According to r²SCAN+rVV10, a shorted metal-ferroelectric-metal structure of Pca2_1 Hf₀.₅Zr₀.₅O₂(001) with W(110) as top and bottom electrodes (8 cation planes thick, ordered alloy, bcc W strained to fit the film, abrupt single-domain model, polarization counted from cubic fluorite, with Nb in place of the metal of the electrode's first plane at its top interface, polarized toward the top interface, planes counted from the interface that the polarization points away from) (remark: not checked against measurements) has a N(EF) in cation plane 7 of 0.017 per eV per cation and a N(EF) in cation plane 8 of 0.30 per eV per cation.

According to r²SCAN+rVV10, a shorted metal-ferroelectric-metal structure of Pca2_1 Hf₀.₅Zr₀.₅O₂(001) with V(110) as top and bottom electrodes (8 cation planes thick, ordered alloy, bcc V strained to fit the film, abrupt single-domain model, polarization counted from cubic fluorite, polarized from bottom to top, with one O moved from the film's outermost layer into the electrode at the top interface, one per 79 Å², neutral cell, planes counted from the interface that the polarization points away from) (remark: not checked against measurements) has a N(EF) in cation plane 7 of 0.037 per eV per cation and a N(EF) in cation plane 8 of 0.33 per eV per cation.